Crystal, Symmetry, Case, Functional, Remark, Result, experiment
PbGeSi4(11-20) surface, "P3m1, no. 156", 4.1 Å thin film, GGA-PBE, -, mean distance to the nearest neighbour 2.419 Å; distance between the film's outermost nuclei 3.350 Å; shortest distance between two atoms 2.307 Å, -
ordered Si0.75Ge0.25, "P-4m2, no. 115", -, GFN1-xTB (tight binding), -, elastic Debye temperature 452.5 K, -
dinickel germanide(001) surface, "Pnma, no. 62", 10.9 Å thin film, GGA-PBE, -, surface energy 1.54 J/m², -
trisodium vanadate(100) surface, "I-42m, no. 121", 12.5 Å thin film, GGA-PBEsol, -, mean distance to the nearest neighbour 1.912 Å; distance between the film's outermost nuclei 11.72 Å; shortest distance between two atoms 1.697 Å, -
TiIrO4(100) surface, "Cmmm, no. 65", 12.8 Å thin film, GGA-PBE, -, work function 5.77 eV, -
B2 cobalt monosilicide(110) surface, -, 11.7 Å thin film, vdW-DF, -, density of states within about 0.2 eV of the Fermi level 0.618 states/eV per atom; spin polarisation near the Fermi level -15.07 %; largest spin moment on one atom 0.561 μB, -
Ca4Sb2Se(11-20) surface, "P-6m2, no. 187", 12.4 Å thin film, GGA-PBE, doubtful: it includes the strain energy of another functional's geometry, surface energy 0.52 J/m², -
ordered MoSSe0.5Te0.5, "P3m1, no. 156", "V_Mo⁰ (next to 6 S), simulation box of 24 atoms", LDA, -, net spin moment of the cell 0.000 μB; largest spin moment on one atom 0.000 μB, -
W3S4Se2, Cm, -, RPBE, -, mean electron mass 0.54 electron masses, -
fcc copper(311) surface, -, 10.7 Å thin film, GGA-PBE, doubtful: it includes the strain energy of another functional's geometry, surface energy 1.71 J/m², Cu (Fm-3m): mean surface energy 1.725 J/m²
ordered InTe0.5Se0.5, "R3m, no. 160", "freestanding sheet, 1-layer slab", PBE+D4, doubtful, ionization potential 5.29 eV, -
Ni3Cu2Al5, "P4/mmm, no. 123", -, GGA-PBE, -, bulk modulus 143 GPa, -
TiPb2S6, P-3m1, "Al substituting for Pb, 1 in 8", LDA, doubtful, net spin moment of the cell 0.000 μB; largest spin moment on one atom 0.000 μB, -
GeSiCSn, "Pm, no. 6", "Si_i⁰, simulation box of 24 atoms", r²SCAN, -, largest shift of a host atom 0.498 Å, -
Ag2Li4BiSb, "P4/nmm, no. 129", "V_Ag⁰ (next to 8 Li and 4 Sb), vs. pure elements, 32 atoms/cell", PET-OMat-S (machine-learned potential), -, defect formation energy 0.15 eV, -
Al3As2P, "Cc, no. 9", -, PET-OMat-S (machine-learned potential), -, volume 22.6 Å³ per atom, -
ordered Zr0.5Ti0.5Si, -, "(100)-oriented film, ≈7-Å-thick layer with the outermost Ti substituted by Co, indices in the ordered crystal's lattice basis", RPBE, -, work function 4.03 eV, -
iron orthoniobate, "F222, no. 22", "Zn_Fe, 1/8 substitution", PBEsol+U, -, net spin moment of the cell 4 μB; largest spin moment on one atom 4.071 μB, -
AgAs2, Pnnm, "(001) surface, 6.8 Å film", GGA-PBEsol, -, work function 4.14 eV, -
Si2CGe, "P3m1, no. 156", "Sb_Si (3-fold site), 1/18 substitution", GGA-PBE, -, density of states within about 0.4 eV of the Fermi level 0.159 states/eV per atom, -
Ga2NP, Pmn21, "(100) surface, 7.0 Å film", PBE+D4, -, electron affinity 3.66 eV, -
ordered Si0.5Ge0.25Sn0.25, "P-6m2, no. 187", "V_Si⁰ (next to 4 Si), simulation box of 32 atoms", GGA-PBEsol, -, density of states within about 0.4 eV of the Fermi level 0.195 states/eV per atom, -
beta1-trinickel silicide(111) surface, -, 6.1 Å thin film, LDA, -, work function 5.03 eV, -
HfNi2GaAs(100) surface, "I4mm, no. 107", 7.6 Å thin film, GGA-PBEsol, -, work function 4.04 eV, -